Computed values

Within HSE06 hybrid DFT, Ba₅CaGa₂O₂ (#139) is found to have a formation energy of -1.2 eV per atom.

Al₅N₂PAs₂ (#160) was studied in HSE06 hybrid DFT, where its formation energy equals -0.6 eV per atom.

Within r2SCAN meta-GGA, CaPd2 (Imma) is found to have a formation energy of -0.5 eV per atom.

TiTaW₂Mo₄ (#166) was studied in r2SCAN+rVV10 (remark: doubtful: it includes the strain energy of another functional's geometry), where its formation energy equals -0.1 eV per atom.

TaRuAgNi (Pmmm) was studied in BEEF-vdW, where its formation energy equals 0.0 eV per atom.

Within DFT (PBEsol), AuNi₂Si (#140) is found to have a formation energy of -0.3 eV per atom.

CaRhSn₃ (#107) was studied in optB88-vdW (remark: doubtful: it includes the strain energy of another functional's geometry), where its formation energy equals -0.4 eV per atom.

H6O2ICl (R3m) was studied in DFT-LDA (remark: doubtful: it relaxed to a cell whose proportions differ from the given one's by over 8%), where its formation energy equals -1.1 eV per atom.

Rb2PdF2I2 (Pmm2) was studied in LAK (remark: doubtful: it includes the strain energy of another functional's geometry), where its formation energy equals -1.9 eV per atom.

Within PET-OMat-S (machine-learned potential), TiCuCoAl (#216) is found to have a formation energy of -0.4 eV per atom.

InAlSe2 (P-1) was studied in DFT (PBEsol), where its formation energy equals -0.6 eV per atom.

In₃Ga₂As₄P (#8) was studied in MACE-MPA-0 (machine-learned potential), where its formation energy equals -0.3 eV per atom.

Within optPBE-vdW, BeCu₂SiSe₄ (#121) is found to have a formation energy of -0.4 eV per atom.

Within DFT (PBEsol), CaZn₃O₄ (#38) is found to have a formation energy of -1.8 eV per atom.

NbTa₂W₃ (#164) was studied in SCAN+rVV10, where its formation energy equals -0.1 eV per atom.

Pd4S (P-421c) was studied in DFT (PBEsol), where its formation energy equals -0.2 eV per atom. Experiment gives Pd4S (P-421c) a formation enthalpy of -69.036 kJ/mol (298 K).

Within r2SCAN meta-GGA, BaMnSnSb (#63) is found to have a formation energy of -0.6 eV per atom.

Within SevenNet-0 (machine-learned potential), Sc₃Ga (#221) is found to have a formation energy of -0.4 eV per atom.

Within PET-OMat-S (machine-learned potential), Zr₄RuAlC₂ (#187) is found to have a formation energy of -0.6 eV per atom.

Mg₂Zn₂S₃Te (#65) was studied in AM05, where its formation energy equals -0.8 eV per atom.

Within r2SCAN+D3(BJ)-ATM, barium magnesium fluoride (#36) (remark: doubtful: it includes the strain energy of another functional's geometry) is found to have a formation energy of -4.0 eV per atom.

Within SCAN, Heusler TaNi₂Al is found to have a formation energy of -0.5 eV per atom.

Within DFT-LDA, Ag₂ZnSnS₂Se₂ (#42) is found to have a formation energy of -0.4 eV per atom.

Within AM05, BaCaCu₄In₂ (#25) (remark: doubtful: it includes the strain energy of another functional's geometry) is found to have a formation energy of -0.1 eV per atom.